Computed values

When P(CH3)3 adsorbed on Al/Cu-terminated θ-CuAl2(101) is calculated with detailed balance with unit sticking on r2SCAN+rVV10//rev-vdW-DF2 (remark: the same calculation in rev-vdW-DF2 missed its lab check on binding energies), the log10 k$_{des}$ (s⁻¹) at 200 °C is 1.7, the log10 k$_{des}$ (s⁻¹) at 300 °C is 4.2 and the log10 k$_{des}$ (s⁻¹) at 400 °C is 6.0. We ran detailed balance with unit sticking on RPBE//rev-vdW-DF2 on ZnCl$_{2}$* on W(110) (remark: the same calculation in rev-vdW-DF2 missed its lab check on binding energies; some starts fell apart, so it may be short-lived) and found that its log10 k$_{des}$ (s⁻¹) at 200 °C is 3.0, its log10 k$_{des}$ (s⁻¹) at 300 °C is 5.1 and its log10 k$_{des}$ (s⁻¹) at 400 °C is 6.5. When CH3CHCHC(CH3)O adsorbed on Al/Ru-terminated RuAl(110) is calculated with detailed balance with unit sticking on rev-vdW-DF2 (remark: this method missed its lab check on binding energies), the log10 k$_{des}$ (s⁻¹) at 200 °C is -6.4, the log10 k$_{des}$ (s⁻¹) at 300 °C is -1.9 and the log10 k$_{des}$ (s⁻¹) at 400 °C is 1.2. When Al(CH3CH(CH2)CH3)3 adsorbed on Al/Cu-terminated η2-CuAl(001) (axes b < c < a) is calculated with detailed balance with unit sticking on optB88-vdW//rev-vdW-DF2 (remark: the same calculation in rev-vdW-DF2 missed its lab check on binding energies; a pose with a barely broken bond is lower; some starts fell apart, so it may be short-lived), the log10 k$_{des}$ (s⁻¹) at 200 °C is 1.2, the log10 k$_{des}$ (s⁻¹) at 300 °C is 4.3 and the log10 k$_{des}$ (s⁻¹) at 400 °C is 6.4. When SiF$_{3}$CH$_{3}$* on Si/Ti-terminated Ti$_{5}$Si$_{3}$(0001) is calculated with detailed balance with unit sticking on optB88-vdW//rev-vdW-DF2 (remark: the same calculation in rev-vdW-DF2 missed its lab check on binding energies; the program warned about an electronic state), the log10 k$_{des}$ (s⁻¹) at 200 °C is 2.5, the log10 k$_{des}$ (s⁻¹) at 300 °C is 5.0 and the log10 k$_{des}$ (s⁻¹) at 400 °C is 6.7. When Co(acac)3 adsorbed on Co/Si-terminated CoSi2(110) (acac: acetylacetonate) is calculated with detailed balance with unit sticking on r2SCAN+rVV10//rev-vdW-DF2 (remark: the same calculation in rev-vdW-DF2 missed its lab check on binding energies), the log10 k$_{des}$ (s⁻¹) at 200 °C is -4.2, the log10 k$_{des}$ (s⁻¹) at 300 °C is 0.5 and the log10 k$_{des}$ (s⁻¹) at 400 °C is 3.8. We ran detailed balance with unit sticking on optB88-vdW//rev-vdW-DF2 on cyclo[C(CH$_{3}$)CH$_{2}$CH$_{2}$CH$_{2}$CH](ads) on HfSi(210) (Si-terminated, axis convention b < c < a) (remark: the same calculation in rev-vdW-DF2 missed its lab check on binding energies) and found that its log10 k$_{des}$ (s⁻¹) at 200 °C is 6.9, its log10 k$_{des}$ (s⁻¹) at 300 °C is 8.6 and its log10 k$_{des}$ (s⁻¹) at 400 °C is 9.8. We ran detailed balance with unit sticking on optB88-vdW//rev-vdW-DF2 on CH$_{2}$NH on the Al-terminated (10$\bar{1}$1) surface of Ni$_{2}$Al$_{3}$ (remark: the same calculation in rev-vdW-DF2 missed its lab check on binding energies) and found that its log10 k$_{des}$ (s⁻¹) at 200 °C is -10.0, its log10 k$_{des}$ (s⁻¹) at 300 °C is -5.2 and its log10 k$_{des}$ (s⁻¹) at 400 °C is -1.8.